First-principles data

r2SCAN predicts that a substitutionally disordered alloy of Nb0.767Ta0.233N [P-6m2] has a mean nearest neighbour distances (Ta–N) of 2.22 Å and a mean nearest neighbour distances (Nb–N) of 2.23 Å.

r2SCAN with HSE06 band edges predicts that As on P's site in alpha-ZnP2 [P43212] (site 8b at 0.18 0.7 0.44, in the growth that favours it most) has a formation energy with Fermi level at valence band top (charge 0) of 0.11 eV.

r2SCAN predicts that Ba5Mg2 (010) [Ibam] (terminated by Ba over Mg) has a work function of 2.37 eV.

r2SCAN with HSE06 band edges predicts that a sulfur-site vacancy in hexagonal Y2O2S [P-3m1] (in the growth regime where the defect forms most readily) (remark: further charges may be stable) has a formation energy with Fermi level in mid gap of -0.56 eV.

r2SCAN+rVV10 gives Sr2Bi (001) [I4/mmm] (terminated by Sr over Bi) a work function of 2.09 eV.

r2SCAN gives Zr4GeP (100) [P4/mcc] (terminated by a half-occupied layer of P over Zr) a work function of 3.85 eV.

r2SCAN predicts that the (110) surface of GdCu4In [F-43m] (ending in 2 Cu over GdCu2In) has a work function of 4.30 eV.

r2SCAN+rVV10 with HSE06 band edges gives tellurium-site antimony in TiGeTe6 [C2/m] (Wyckoff 4i, at 0.09 0 0.12 in direct coordinates) (remark: further charges may be stable) a transition level above valence band (+1/-1) of 0.20 eV and a transition level below conduction band (+1/-1) of 0.36 eV.

HSE06 predicts that selenium-site arsenic in wurtzite ZnSe (remark: further charges may be stable) has a transition level above valence band (+1/0) of 0.20 eV, a transition level below conduction band (+1/0) of 2.25 eV, a transition level above valence band (0/-1) of 0.61 eV and a transition level below conduction band (0/-1) of 1.84 eV. Measurements on ZnSe (F-43m) find a defect level above the valence band of 105 meV (for As, acceptor, Se site, approximate) and a defect level above the valence band of 110 meV (for As, acceptor, approximate value).

HSE06 predicts that C8H24Cl4N2Pb (110) [Cmc2_1] (terminated by a half-occupied layer of H over H (out of 3 H), H (out of H2Cl), C, C (out of CCl), a half-occupied layer of H, H, a half-occupied layer of H, a half-occupied layer of H, C, Cl (out of CCl), C, H, HCl (out of H2Cl), 2 H (out of 3 H), a half-occupied layer of H and Pb, from the bulk band edges) has an electron affinity of 2.07 eV.

r2SCAN gives sulfur-site oxygen paired with tungsten-site tantalum in tungstenite (WS2) [P6_3/mmc] a lowest energy found relative to the nearest pair (charge -1, 3.96 Å apart) of 0.19 eV, a lowest energy found relative to the nearest pair (charge -1, 4.6 Å apart) of 0.24 eV and a lowest energy found relative to the nearest pair (charge -1, 5.06 Å apart) of 0.19 eV.

HSE06 predicts that CuAlSeS (110) [I2_12_12_1] (terminated by CuAlS2 over CuAlSe2, from the bulk band edges) has an ionization energy of 6.17 eV.

HSE06 predicts that the (10-10) surface of Sc2O2S [P63/mmc] (ending in half a plane of S over ScO, from the bulk band edges) has an electron affinity of 3.24 eV.

r2SCAN+rVV10 with HSE06 band edges predicts that magnesium-site aluminum in Ba2MgBi2 [Cmc2_1] has a transition level above valence band (+1/0) of 0.94 eV and a transition level below conduction band (+1/0) of 0.01 eV.

r2SCAN predicts that Y3IrO6 (21-34) [R-3] (terminated by YO2 over YIrO2, from the bulk band edges) has an ionization energy of 3.59 eV.

r2SCAN with HSE06 band edges gives chlorine-site sulfur in BaSbO2Cl [Cmcm] (in the growth regime where the defect forms most readily) a formation energy with Fermi level in mid gap of 0.18 eV.